DFT results

## Rh in Fm-3m, cleavage through a sheet of Pd on Rh sites in the (111) plane, 4.0 Pd per nm² or 1 per 4 primitive cells of the plane, neutral cell, cut between atomic planes 2.19 Å apart
r²SCAN results
remark: r2SCAN probably overstates the clean faces' magnetism
largest magnetic moment on any atom after rigid separation by 1.4 Å: 0.56 μB
largest magnetic moment on any atom after rigid separation by 2.2 Å: 0.66 μB
maximum local magnetic moment at large rigid separation: 0.65 μB

## osmium monosilicide (OsSi) in #221, freestanding 0.44-nm-diameter nanowire oriented along the [111] direction, Os3Si3 per period, 6 atoms in total
PBEsol on rescaled r2SCAN geometries results
highest atom-resolved magnetic moment: 0.63 μB
min. on-site moment μ_min (negative if antiparallel to μ_max): -0.03 μB
sum of local magnetic moments per 6-atom cell: 1.78 μB

## molybdenum (Mo) in #229, decohesion at a (100) layer of interstitial fluorine atoms, F areal density 2.52 nm⁻², i.e. 1 per 4 in-plane primitive cells, uncharged cell, interlayer spacing 1.58 Å at the cut
r²SCAN results
remark: r2SCAN probably overstates the clean faces' magnetism
largest magnetic moment on any atom after rigid separation by 2.2 Å: 0.62 μB
maximum local magnetic moment at large rigid separation: 0.72 μB

## titanium(III) nitride (TiN) in #225, brittle cleavage along a (100) sheet of Fe solutes occupying Ti lattice sites, 1 Fe per 4 primitive 2D cells (2.79 nm⁻²), neutral cell, cleavage plane between layers 2.12 Å apart, both faces expose Ti and N
r²SCAN results
largest magnetic moment on any atom after rigid separation by 0.25 Å: 3.42 μB
largest magnetic moment on any atom after rigid separation by 0.38 Å: 3.42 μB
largest magnetic moment on any atom after rigid separation by 0.45 Å: 3.42 μB
largest magnetic moment on any atom after rigid separation by 0.65 Å: 3.41 μB
largest magnetic moment on any atom after rigid separation by 0.9 Å: 3.39 μB
largest magnetic moment on any atom after rigid separation by 1.4 Å: 3.38 μB

## AlSc in #221, freestanding 0.58-nm-diameter nanowire oriented along the [111] direction, Al4Sc4 per period, 8 atoms in total
RPBE on rescaled r2SCAN geometries results
remark: partly reconstructed from the ideal cut
highest atom-resolved magnetic moment: 0.56 μB
min. on-site moment μ_min (negative if antiparallel to μ_max): 0.00 μB
sum of local magnetic moments per 8-atom cell: 1.78 μB

## tantalum heminitride (Ta2N) in #164, freestanding 1.15-nm-diameter nanowire oriented along the [2-1-10] direction, Ta16N8 per period, 24 atoms in total
r²SCAN results
remark: magnetic here, unlike the bulk, perhaps spuriously
highest atom-resolved magnetic moment: 0.46 μB
min. on-site moment μ_min (negative if antiparallel to μ_max): -0.40 μB
sum of local magnetic moments per 24-atom cell: 0.13 μB

## Co in P63/mmc, free-standing 1.19 nm thick (0001) film, 6 atomic layers, with 9.6 O atoms/nm² adsorbed in an ordered layer on the top face
GGA-PBEsol results
highest atom-resolved magnetic moment: 1.71 μB
min. on-site moment μ_min (negative if antiparallel to μ_max): 0.06 μB
sum of local magnetic moments per 13-atom cell: 18.69 μB

## titanium (Ti) in #194, freestanding 0.79-nm-diameter nanowire oriented along the [0001] direction, 13 atoms per period
PBEsol on rescaled r2SCAN geometries results
remark: partly reconstructed from the ideal cut; a lower magnetic state may have been missed
highest atom-resolved magnetic moment: 0.97 μB
min. on-site moment μ_min (negative if antiparallel to μ_max): -0.62 μB
sum of local magnetic moments per 13-atom cell: 0.95 μB